Task: estimate the DFT (r2SCAN) result for a hydroxyl's O at interstitial H (charge -1; with two electrons trapped on metals) in amorphous oxide of In and Zn in the atomic ratio 2:1 (remark: such values missed their lab check; a learned potential made the glass; most sites may ionize in a larger cell; some sites aren't minima in HSE06; most sites include a lasting rearrangement of the glass; most sites are probably less stable than at charge +1).
Answer: size of the quadrupole coupling C_Q of ¹⁷O (mean over the 6 sites where it's bonded to 3 In) 4.98 MHz, size of the quadrupole coupling C_Q of ¹⁷O (mean over the 3 sites where it's bonded to 1 In and 1 Zn) 4.70 MHz and size of the quadrupole coupling C_Q of ¹⁷O (mean over the 9 sites where it's bonded to 1 In and 2 Zn) 5.76 MHz

Task: estimate the LAK on r2SCAN geometries result for a hydroxyl's O at an O vacancy holding two H (charge +2) in amorphous In-Ga-Zn oxide (In:Ga:Zn = 3:1:2) (remark: such values missed their lab check; a learned potential made the glass; some sites include a lasting rearrangement of the glass).
Answer: size of the quadrupole coupling C_Q of ¹⁷O (mean over 7 sites) 5.51 MHz, size of the quadrupole coupling C_Q of ¹⁷O (lowest of 7 sites) 3.50 MHz, size of the quadrupole coupling C_Q of ¹⁷O (highest of 7 sites) 6.90 MHz and scatter (1σ) of the size of the quadrupole coupling C_Q of ¹⁷O (over 7 sites) 1.22 MHz

Task: estimate the DFT (r2SCAN) result for the O atom (of those within 4 Å) whose 1s level changes most at an O vacancy (charge 0) in amorphous In-Ga oxide (In:Ga = 1:1) (remark: such values missed their lab check; a learned potential made the glass; some sites may ionize in a larger cell; some sites aren't minima in HSE06; some sites include a lasting rearrangement of the glass).
Answer: size of the quadrupole coupling C_Q of ¹⁷O (mean over 32 sites) 4.55 MHz, size of the quadrupole coupling C_Q of ¹⁷O (lowest of 32 sites) 1.58 MHz, size of the quadrupole coupling C_Q of ¹⁷O (highest of 32 sites) 6.85 MHz, scatter (1σ) of the size of the quadrupole coupling C_Q of ¹⁷O (over 32 sites) 1.41 MHz, size of the quadrupole coupling C_Q of ¹⁷O (mean over the 5 sites where it's bonded to 3 Ga) 5.77 MHz and size of the quadrupole coupling C_Q of ¹⁷O (mean over the 11 sites where it's bonded to 2 In and 1 Ga) 5.08 MHz

Task: estimate the DFT (r2SCAN) result for the O atom (of those within 4 Å) whose 1s level changes most at an O vacancy holding one H (charge +1) in amorphous oxide of Ga and Zn in the atomic ratio 2:1 (remark: such values missed their lab check; a learned potential made the glass; some sites include a lasting rearrangement of the glass).
Answer: size of the quadrupole coupling C_Q of ¹⁷O (mean over 25 sites) 4.97 MHz, size of the quadrupole coupling C_Q of ¹⁷O (lowest of 25 sites) 2.45 MHz, size of the quadrupole coupling C_Q of ¹⁷O (highest of 25 sites) 6.46 MHz, scatter (1σ) of the size of the quadrupole coupling C_Q of ¹⁷O (over 25 sites) 1.14 MHz, size of the quadrupole coupling C_Q of ¹⁷O (mean over the 7 sites where it's bonded to 2 Ga and 1 Zn) 5.42 MHz and size of the quadrupole coupling C_Q of ¹⁷O (mean over the 3 sites where it's bonded to 2 Ga and 2 Zn) 2.76 MHz

Task: estimate the LAK on r2SCAN geometries result for the O atom (of those within 4 Å) whose 1s level changes most at an O vacancy (charge 0) in non-crystalline In–Ga–Zn oxide with [In]:[Ga]:[Zn] = 2:1:2 (remark: such values missed their lab check; a learned potential made the glass; some sites may ionize in a larger cell; some sites include a lasting rearrangement of the glass).
Answer: size of the quadrupole coupling C_Q of ¹⁷O (mean over 27 sites) 3.32 MHz, size of the quadrupole coupling C_Q of ¹⁷O (lowest of 27 sites) 0.63 MHz, size of the quadrupole coupling C_Q of ¹⁷O (highest of 27 sites) 5.03 MHz, scatter (1σ) of the size of the quadrupole coupling C_Q of ¹⁷O (over 27 sites) 1.19 MHz and size of the quadrupole coupling C_Q of ¹⁷O (mean over the 5 sites where it's bonded to 2 In, 1 Ga and 1 Zn) 2.27 MHz

Task: estimate the DFT (r2SCAN) result for the O atom (of those within 4 Å) whose 1s level changes most at an O vacancy (charge +2) in amorphous oxide of In and Ga in the atomic ratio 2:1 (remark: such values missed their lab check; a learned potential made the glass; some sites aren't minima in HSE06; some sites include a lasting rearrangement of the glass).
Answer: size of the quadrupole coupling C_Q of ¹⁷O (mean over the 5 sites where it's bonded to 3 In) 5.26 MHz, size of the quadrupole coupling C_Q of ¹⁷O (mean over the 6 sites where it's bonded to 3 In and 1 Ga) 3.24 MHz and size of the quadrupole coupling C_Q of ¹⁷O (mean over the 4 sites where it's bonded to 1 In and 2 Ga) 5.68 MHz

Q: What does DFT (r2SCAN) give for a hydroxyl's O at interstitial H (charge -1; with two electrons trapped on metals) in non-crystalline In–Ga–Zn oxide with [In]:[Ga]:[Zn] = 2:3:1 (remark: such values missed their lab check; a learned potential made the glass; some sites may ionize in a larger cell; some sites aren't minima in HSE06; some sites include a lasting rearrangement of the glass; most sites are probably less stable than at charge +1)?
A: The size of the quadrupole coupling C_Q of ¹⁷O (mean over the 4 sites where it's bonded to 2 In and 1 Zn) is 4.64 MHz, the size of the quadrupole coupling C_Q of ¹⁷O (mean over the 3 sites where it's bonded to 3 In) is 5.22 MHz, the size of the quadrupole coupling C_Q of ¹⁷O (mean over the 7 sites where it's bonded to 1 In and 1 Ga) is 6.07 MHz and the size of the quadrupole coupling C_Q of ¹⁷O (mean over the 3 sites where it's bonded to 1 In and 1 Zn) is 5.57 MHz.